Simulation summary

pair of bare Mo(110) and, as its reference, amorphous SiO2 with 4.1 OH/nm², initial uptake of isopropoxodimethylaluminium with no inhibitor, 10 Pa precursor partial pressure
functional: transition-state theory on r2SCAN+rVV10 (no better than guessing on published processes)
remark: this method missed its lab check on sticking probabilities; first steps on ideal surfaces, not a film's selectivity; one patch of a glass that a learned potential made; the reference surface relaxed to a lower form; the slab has a lower form; this approach missed its lab check on selectivity; uptake on Mo(110) may be too high; uptake on SiO2 may be too high
lg of the substrate-to-substrate uptake rate ratio, Mo(110) divided by SiO2, T = 150 °C: 0.0
lg of the substrate-to-substrate uptake rate ratio, Mo(110) divided by SiO2, T = 250 °C: 0.0
lg of the substrate-to-substrate uptake rate ratio, Mo(110) divided by SiO2, T = 350 °C: 0.0